Calculated properties

| Compound | Symmetry | Case | Functional | Remark | Result | experimental value |
|---|---|---|---|---|---|---|
| B3N4Sc | P-4m2 | - | BLYP | doubtful: it includes the strain energy of another functional's geometry | E_f -1.0 eV per atom | - |
| Na2PtS2 | Immm | - | HSE06 | - | lowest zone-center optical phonon frequency (negative if imaginary) 83.47 cm^-1 | - |
| BNiRh2Sc | P4/mmm | (110) biaxial strain, ε = +3% | TM | - | volume 13 Å^3/atom | - |
| AlCu | Pm-3m | (001) biaxial strain, ε = +2.4% | HSE06 | - | calculated band gap Eg 0.0 eV | unstrained AlCu (C2/m): band gap 0 eV (metallic, no gap) |
| Al3InNi4 | P4/mmm | - | r2SCAN | - | density of states N(E) averaged over approximately EF ± 0.2 eV 0.401 states/eV per atom | - |
| Br2Cl2MgRb2 | I4/mmm | - | HSE06 | without LO-TO splitting | ω_max(Γ) 235 cm^-1 | - |
| Mg3PbSeTe3 | Pmm2 | - | r2SCAN+rVV10 | - | mh* (harmonic average over directions) 0.722 m_0 | - |
| Mo2PtTi | Ama2 | - | PBEsol | - | density of states N(E) averaged over approximately EF ± 0.2 eV 1.004 states/eV per atom; GH 102.8 GPa; Hill Young's modulus EH 270.9 GPa; isotropic Poisson ratio (VRH) 0.317; polycrystalline longitudinal elastic wave velocity vl 5.698 km s⁻¹; shear sound speed (polycrystalline) 2.947 km s⁻¹ | - |
| Sr2HfPtO6 | C2/m | +3% biaxial strain in the (001) plane | HSE06 | - | calculated band gap Eg 3.3 eV | - |
| LaHCl2 | P63/mmc | - | rVV10 | - | unit-cell edge length a 4.068 Å; unit-cell edge length c 12.69 Å; density 3.850 g/cc; average distance from each atom to its closest neighbor 2.652 Å | - |
| AlAsIn3P3 | Cm | - | r2SCAN | - | volume 25 Å^3/atom | - |
| CCuLa2Ru | P4/mmm | - | r2SCAN | - | volume 22 Å^3/atom | - |
| AuNaPbSe2 | P2/c | - | AM05 | - | mh* (harmonic average over directions) 0.494 m_0 | - |
| BCl | P42/nmc | pressurized to 2 GPa | r2SCAN | - | calculated smallest valence-to-conduction band gap at the same k-point 3.382 eV | - |
| CHf3N3Zr | Pm-3m | (110) biaxial strain, ε = -0.8% | LDA | - | density of states N(E) averaged over approximately EF ± 0.2 eV 0.272 states/eV per atom | - |
| Cl6LiRu | P-1 | - | r2SCAN | - | GH 11.65 GPa; Hill Young's modulus EH 29.06 GPa; largest local magnetic moment (spin contribution) 1.817 μ_B; isotropic Poisson ratio (VRH) 0.247; polycrystalline longitudinal elastic wave velocity vl 3.418 km s⁻¹; shear sound speed (polycrystalline) 1.981 km s⁻¹ | - |
| Ti3W5 | Im-3m | - | PET-MAD-S 1.6 (machine-learned potential) | - | compression modulus 208 GPa | - |
| half-Heusler GaPtTa | - | -2% uniaxial strain parallel to [110] | LDA | - | calculated smallest valence-to-conduction band gap at the same k-point 0.671 eV | - |
| TaZr2W2Mo | Amm2 | - | PBEsol | - | density of states N(E) averaged over approximately EF ± 0.2 eV 1.050 states/eV per atom; GH 52.40 GPa; Hill Young's modulus EH 143.7 GPa; direction-averaged Drude plasma frequency 6.054 eV; direction-averaged ρλ 6.837 10⁻¹⁶ Ω m²; isotropic Poisson ratio (VRH) 0.371 | - |
| O4SiTi | I41/amd | - | evGW0@r2SCAN | - | calculated band gap Eg 5.1 eV | - |
| IrLi | P-6m2 | - | OFR2 | - | density of states N(E) averaged over approximately EF ± 0.2 eV 0.643 states/eV per atom; direction-averaged Drude plasma frequency 7.131 eV; basal-plane Drude plasma energy ħω_p 8.726 eV; c-axis unscreened plasma energy 0.500 eV; direction-averaged ρλ 7.908 10⁻¹⁶ Ω m²; bulk resistivity × MFP, basal plane 5.288 10⁻¹⁶ Ω m² | - |
| ScAuO2 | P63/mmc | - | PBEsol | - | lowest zone-center optical phonon frequency (negative if imaginary) 46.03 cm^-1 | - |
| In2Ga2AsSb3 | Pmm2 | - | r2SCAN | - | lowest zone-center optical phonon frequency (negative if imaginary) 41.47 cm^-1 | - |
| Ba4GeS4Se4Si | Pm | under uniaxial strain of +1.5% in the [010] direction, other dimensions fixed | r2SCAN | - | average distance from each atom to its closest neighbor 2.511 Å; minimum first-shell distance around Ba 3.206 Å; distance from Ba to its farthest first-shell neighbor 4.170 Å | - |